Simulation summary

rVV10 predicts that monoclinic NbWO<sub>4</sub> (#10) (remark: without LO-TO splitting) has a highest phonon wavenumber at q = 0 (without LO–TO splitting) of 580 cm⁻¹.
PET-OMat-S (machine-learned potential) gives tetragonal Pt<sub>4</sub>Pd<sub>3</sub>Si (#139) ([110], [001] shear strain component = +3.38%) a total energy per atom referenced to zero strain of 3.393 meV per atom and a shear stress of 2.163 GPa.
DD-r²SCANH gives CsNO2 (C2) a calculated smallest valence-to-conduction band gap at the same k-point of 7.717 eV.
vdW-DF3-opt1 predicts that orthorhombic K<sub>2</sub>Ag<sub>2</sub>TiS<sub>4</sub> (#21) has a calculated energy gap of 1.61 eV.
WC predicts that zinc-blende MgSe (F-43m) (-1.5% biaxial strain in the (110) plane) has an atomic volume of 25.8 Å3/atom.
PBE0 predicts that delafossite copper aluminum oxide (#166) ((10-10)-plane biaxial strain: +0.5%) has a calculated energy gap of 4.19 eV.
rev-vdW-DF2 predicts that monoclinic Rb<sub>4</sub>Pd<sub>2</sub>AsP<sub>3</sub> (#6) has an alloy formation enthalpy from the Cmcm parent compounds Rb<sub>2</sub>PdP<sub>2</sub> and Rb<sub>2</sub>PdAs<sub>2</sub> of 2.804 meV per atom.
r²SCAN+rVV10 predicts that TiMn2S6 (P-3m1) (remark: without LO-TO splitting) has a highest phonon wavenumber at q = 0 (without LO–TO splitting) of 405 cm⁻¹.
DD-r²SCANH predicts that NaSrAlF6 (P312) has a calculated energy gap of 13.30 eV.
BEEF-vdW predicts that TiNb2Sn (P42/mmc) has an atomic volume of 18.6 Å3/atom.
PET-OMAD-S (machine-learned potential) gives trigonal CAS2 (#147) an elastic stiffness constant C<sub>44</sub> of 37.88 GPa, a VRH Poisson's ratio of 0.290, a longitudinal wave velocity of the polycrystalline aggregate of 7.683 km s⁻¹, an aggregate shear-wave velocity V<sub>S</sub> of 4.180 km s⁻¹ and a θ<sub>D</sub>^el of 592.5 K. When CaAl2Si2O8 (Ca-feldspar, P-1) is measured, the transverse speed of sound is 3.75 km/s. When CaAl2Si2O8 (P-1) is measured, the Debye temperature is 546 K (298 K, from elastic constants). When CaAl2Si2O8 (anorthite, P-1) is measured, the Poisson's ratio is 0.29 (298 K, average over crystal directions) and the longitudinal speed of sound is 7.28 km/s (polycrystal, 298 K, hot-isostatic-pressed, ambient pressure, ultrasonic interferometry).
GGA-PBEsol gives monoclinic Ca<sub>3</sub>Nb<sub>2</sub>O<sub>8</sub> (#12) an electron effective mass of 1.69 m_e.
r²SCAN gives AgSb3 (P4/mmm) (on the lattice of AgIn3) a density of states within about 0.2 eV of the Fermi energy of 0.502 states/eV per atom, an average v<sub>F</sub> of 9.153 10⁵ m/s, a direction-averaged ω<sub>p</sub> of 8.502 eV, a basal-plane Drude plasma energy ħω_p of 9.186 eV, an ω<sub>p</sub> ∥ c of 6.932 eV and a direction-averaged ρλ of 7.885 10⁻¹⁶ Ω m².
r²SCAN gives Ba2MgInZn2Ga4 (C222) (-1% biaxial strain in the (001) plane) a calculated energy gap of 0.00 eV.
r²SCAN predicts that orthorhombic potassium bromide (#63) has a highest Γ-point phonon frequency of the simulation cell of 135.7 cm⁻¹.
PET-MAD-S 1.6 (machine-learned potential) predicts that hexagonal ZrTaAlC (#186) has a compression modulus of 135 GPa.